Computed values

Task: estimate the HSE06-D3(BJ)//r2SCAN+rVV10 result for the ligand transfer F* + SiHCl(CH3)2 → H* + SiFCl(CH3)2, which hands H to a top Al atom (originally bonded to 2 O and 2 F) on F-terminated α-Al2O3(0001) (10.2 F/nm²) (periodic surface cell, 1.37 nm² in area) (remark: not checked against measurements; the starting site has a lower form).
Answer: most strongly bound state energy found, relative to the isolated reactants -0.60 eV and ΔE from the most strongly bound state found to the isolated products 0.87 eV

Q: What does rev-vdW-DF2//r2SCAN+rVV10 give for the ligand transfer F* + BBr3 → Br* + BFBr2, which hands Br to a top Li atom (originally bonded to 5 F) on LiF (100) (periodic surface cell, 1.18 nm² in area) (remark: not checked against measurements)?
A: The most strongly bound state energy found, relative to the isolated reactants is -0.89 eV and the ΔE from the most strongly bound state found to the isolated products is 0.66 eV.

Q: What does ωB97M-V//r2SCAN+rVV10 give for the ligand transfer F* + Ga(CH3)3 → CH3* + GaF(CH3)2, which hands CH3 to a top Al atom (originally bonded to 4 F and 2 O) on AlOF in the amorphous phase (periodic surface cell, 1.39 nm² in area) (remark: not checked against measurements; one site of one small amorphous model; the starting site has a lower form)?
A: The most strongly bound state energy found, relative to the isolated reactants is -1.62 eV.

Q: What does ωB97M-V//r2SCAN+rVV10 give for the ligand transfer F* + Ga(CH3)3 → CH3* + GaF(CH3)2, which hands CH3 to a top Hf atom (originally bonded to 5 F and 3 O) on fluorinated m-HfO2(-111) with 18.3 F/nm² (periodic surface cell, 1.31 nm² in area) (remark: not checked against measurements; the starting site has a lower form; the surface is metastable, as it has a lower form)?
A: The most strongly bound state energy found, relative to the isolated reactants is -0.96 eV and the ΔE from the most strongly bound state found to the isolated products is 1.93 eV.

Q: What does r2SCAN+rVV10 give for the ligand transfer F* + HI → I* + HF, which hands I to a top Al atom (originally bonded to 5 F) on α-AlF3(01-12) at its fivefold site (1.92 nm² cell) (remark: not checked against measurements)?
A: The most strongly bound state energy found, relative to the isolated reactants is -1.16 eV and the ΔE from the most strongly bound state found to the isolated products is 1.70 eV.

Task: estimate the HSE06-D3(BJ)//r2SCAN+rVV10 result for the ligand transfer F* + GeCl4 → Cl* + GeFCl3, which hands Cl to a top Zn atom (originally bonded to 4 F and 1 O) on fluorinated wurtzite ZnO(10-10), with 11.9 F per nm² (1.34 nm² cell) (remark: not checked against measurements; the surface is metastable, as it has a lower form).
Answer: most strongly bound state energy found, relative to the isolated reactants -1.19 eV and ΔE from the most strongly bound state found to the isolated products 0.72 eV

Q: What does rev-vdW-DF2//r2SCAN+rVV10 give for the ligand transfer F* + SiCl4 → Cl* + SiFCl3, which hands Cl to a top Sc atom (originally bonded to 5 F) on ScF3(100) surface at its five-coordinated site (periodic surface cell, 1.62 nm² in area) (remark: not checked against measurements)?
A: The most strongly bound state energy found, relative to the isolated reactants is -1.04 eV and the ΔE from the most strongly bound state found to the isolated products is 0.69 eV.

Q: What does RPBE//r2SCAN+rVV10 give for the ligand transfer F* + AlCl(CH3)2 → CH3* + AlFCl(CH3), which hands CH3 to a top Zr atom (originally bonded to 6 F) on β-ZrF4(-111) (1.80 nm² cell) (remark: not checked against measurements)?
A: The most strongly bound state energy found, relative to the isolated reactants is -0.01 eV and the ΔE from the most strongly bound state found to the isolated products is 0.65 eV.